[DFT-HSE06] CaLaAgF6 (space group P3): calculated minimum direct energy gap = 5.65 eV